DFT results

1. LiInGeS4 in I-4: r2SCAN+rVV10 cell volume per atom 23.4 Å3/atom
2. La4O4TeSe in P4/mmm, temperature: 300: Boltzmann equation in PET-MAD (on a structure that the potential relaxed and DFT didn't) phonon MFP at 50% of cumulative κ_L at 300 K from the Boltzmann transport equation with an MLIP 25.2 nm
3. LaHgI5 in C2/m: HSE06+D3 computed bandgap energy 2.16 eV
4. beryllium monoxide in Pbam, carriers: holes: a thermal average over PBEsol's bands (fitted to HSE06's) m*_h,cond (HSE06 bands) 1.369 m0
5. NbPSe in Immm: r²SCAN magnetic moment 0.00 Bohr magnetons per atom
6. beta-SrCN2 in R-3m: HSE06 computed min. direct gap 5.37 eV
7. Ca(IO3)(OH) in P1, wavelength: 1064: at 1064 nm, r2SCAN carried to HSE06's gap by Miller's rule largest effective NLO coefficient among phase-matching directions at 1064 nm 4.27 pm/V, phase-matched figure of merit d_eff²/n³ at 1064 nm 3.098 pm²/V², powder d_eff (λ = 1064 nm) 5.22 pm/V, maximum second-order NLO coefficient d with the second harmonic co-polarized with the 1064 nm pump 11.72 pm/V
8. Cs2MoSe4 in Pnma: r2SCAN+rVV10 E_f -1.04 eV/atom